DFT results

## hexagonal Mo3VLi2N6 in P6_3/mcm, No. 193, element: N, hole: whole
r²SCAN, with a whole hole results
remark: may be 1 to 2 eV off in a magnet with no gap
position of the first maximum in the first derivative of the full-core-hole N K-edge XAS spectrum: 398.2 eV
N K-edge first-peak energy with a full core hole: 398.8 eV
N K-edge XAS energy at maximum intensity, E_max (FCH): 398.8 eV